Task: estimate the r²SCAN result for CaMg2In (space group F-43m).
Answer: real part of the dielectric constant at a wavelength of 633 nm -11 and dielectric loss factor ε″ at 633 nm wavelength 26

Q: What does r²SCAN give for tetragonal AuPd4La2As3 (space group P-4m2)?
A: The real part of the dielectric constant at a wavelength of 633 nm is 3.0 and the dielectric loss factor ε″ at 633 nm wavelength is 13.

Task: estimate the r2SCAN+rVV10 result for rhombohedral GaPtBa2 (space group R3m).
Answer: real part of the dielectric constant at a wavelength of 633 nm -6.2 and dielectric loss factor ε″ at 633 nm wavelength 9.6

Q: What does r²SCAN give for orthorhombic AlY6S4 (space group Cmcm)?
A: The real part of the dielectric constant at a wavelength of 633 nm is -5.6 and the dielectric loss factor ε″ at 633 nm wavelength is 11.

Q: What does r²SCAN give for orthorhombic Zn5Mg7Y (space group Imm2)?
A: The real part of the dielectric constant at a wavelength of 633 nm is -23 and the dielectric loss factor ε″ at 633 nm wavelength is 31.

Task: estimate the r²SCAN result for La2CuZnO6 (space group R-3).
Answer: real part of the dielectric constant at a wavelength of 633 nm -0.69 and dielectric loss factor ε″ at 633 nm wavelength 6.7

Q: What does r²SCAN give for SrGa2Si2 (space group P-3m1)?
A: The real part of the dielectric constant at a wavelength of 633 nm is 12 and the dielectric loss factor ε″ at 633 nm wavelength is 16.

Task: estimate the r²SCAN result for orthorhombic Hf4BC2 (space group Cmcm).
Answer: real part of the dielectric constant at a wavelength of 633 nm 6.0 and dielectric loss factor ε″ at 633 nm wavelength 17

Q: What does r²SCAN give for orthorhombic AlGaNi (space group Pnma)?
A: The real part of the dielectric constant at a wavelength of 633 nm is -2.7 and the dielectric loss factor ε″ at 633 nm wavelength is 13.

Q: What does r²SCAN give for Zr6ZnO (space group P-1)?
A: The real part of the dielectric constant at a wavelength of 633 nm is 0.51 and the dielectric loss factor ε″ at 633 nm wavelength is 25.

Q: What does r²SCAN give for orthorhombic NiFe2Cr (space group Cmm2)?
A: The real part of the dielectric constant at a wavelength of 633 nm is -4.9 and the dielectric loss factor ε″ at 633 nm wavelength is 31.

Task: estimate the r²SCAN result for tetragonal ZnPt7Ge2 (space group I4/mmm).
Answer: real part of the dielectric constant at a wavelength of 633 nm -4.2 and dielectric loss factor ε″ at 633 nm wavelength 25

Task: estimate the r²SCAN result for Ti5Al2C3 (space group R-3m).
Answer: real part of the dielectric constant at a wavelength of 633 nm 5.6 and dielectric loss factor ε″ at 633 nm wavelength 17

Q: What does r²SCAN give for monoclinic Zn2NiY2 (space group C2/m)?
A: The real part of the dielectric constant at a wavelength of 633 nm is -7.6 and the dielectric loss factor ε″ at 633 nm wavelength is 15.

Q: What does r²SCAN give for trigonal Sn2In2Sr (space group P-3m1)?
A: The real part of the dielectric constant at a wavelength of 633 nm is 19 and the dielectric loss factor ε″ at 633 nm wavelength is 23.

Task: estimate the r²SCAN result for tetragonal Y5P4O (space group I4).
Answer: real part of the dielectric constant at a wavelength of 633 nm 9.7 and dielectric loss factor ε″ at 633 nm wavelength 5.7

Task: estimate the r²SCAN result for RuIr2Ga3 (space group Cmmm).
Answer: real part of the dielectric constant at a wavelength of 633 nm 3.6 and dielectric loss factor ε″ at 633 nm wavelength 14

Task: estimate the r²SCAN result for rhombohedral EuNaS2 (space group R-3m).
Answer: real part of the dielectric constant at a wavelength of 633 nm 3.3 and dielectric loss factor ε″ at 633 nm wavelength 2.5

Task: estimate the r²SCAN result for trigonal GaZn7Ag4 (space group P-3m1).
Answer: real part of the dielectric constant at a wavelength of 633 nm -27 and dielectric loss factor ε″ at 633 nm wavelength 18

Q: What does r²SCAN give for orthorhombic Ga8Ir3Sr3 (space group Immm)?
A: The real part of the dielectric constant at a wavelength of 633 nm is -0.11 and the dielectric loss factor ε″ at 633 nm wavelength is 17.

Q: What does r²SCAN give for hexagonal SnFe3Zr2 (space group P63/mmc)?
A: The real part of the dielectric constant at a wavelength of 633 nm is -3.5 and the dielectric loss factor ε″ at 633 nm wavelength is 22.

Task: estimate the r²SCAN result for monoclinic InAu11Y (space group C2/m).
Answer: real part of the dielectric constant at a wavelength of 633 nm -14 and dielectric loss factor ε″ at 633 nm wavelength 13

Q: What does r²SCAN give for Sc2Pt5Ga (space group Pbam)?
A: The real part of the dielectric constant at a wavelength of 633 nm is 12 and the dielectric loss factor ε″ at 633 nm wavelength is 37.

Task: estimate the r2SCAN+rVV10 result for hexagonal Bi2Tl (space group P6/mmm).
Answer: real part of the dielectric constant at a wavelength of 633 nm -21 and dielectric loss factor ε″ at 633 nm wavelength 18